Computed values

[OFR2] Pd: spin moment of Pd = 0.28 μB